Computed values

We ran our DFT code (PBEsol) on Si: silicon with 1 C and 1 P added, and 3 Si removed, in charge state +1, structure 913f0f and found that its energy relative to the starting structure is 0.47 eV. We ran HSE06 on CuSi$_{2}$P$_{3}$ (Imm2) and found that its calculated energy gap is 0.3 eV. We ran our DFT code and PySCF (periodic CASCI) on K$_{2}$NaGaF$_{6}$:Cr3+ (1.1 GPa) and found that its ²E_g energy level is 1.957 eV, its ⁴T_2 absorption energy is 1.881 eV and its emission energy is 1.504 eV. When the (111) surface of IrGaSn (F-43m) is calculated with PET-MAD (on structures that it relaxed, not DFT), the MLIP activation barrier E$_{a}$ for H$_{2}$O dissociation from the gas phase at MLIP-optimized geometries is 0.20 eV and the dissociation barrier of adsorbed H$_{2}$O (MLIP, on MLIP-relaxed structures) is 0.46 eV.